formula	space group	method	elastic stiffness constant C$_{44}$ [GPa]	ν$_H$	longitudinal sound speed in the polycrystalline material [km s⁻¹]	polycrystalline transverse sound velocity [km s⁻¹]	θ$_D$^el [K]
Cd4ZnS4Te	R3m	Stillinger-Weber (force field)	30.75	0.281	4.762	2.628	297.2
Mg4AgGa5	P4/mmm	PET-MAD-S 1.6 (machine-learned potential)	11.85	0.356	4.053	1.918	244.6